[r2SCAN] tetragonal Pb4CdTe5 in I4/mmm (remark: doubtful): directionally averaged hole effective mass (harmonic mean) = 0.170 m_e
[HSE06] monoclinic InAu2Sb in Pm, +0.75% uniaxial strain parallel to [010] (remark: doubtful: it relaxed to a cell whose proportions differ from the given one's by over 8%): density of electronic states g(E) within roughly 0.2 eV on either side of the Fermi level = 0.331 states/eV per atom, ⟨v_F⟩ = 10.14 10⁵ m/s, energy relative to the unstrained structure = 0.149 meV per atom, uniaxial tensile stress (negative in compression) = 0.281 GPa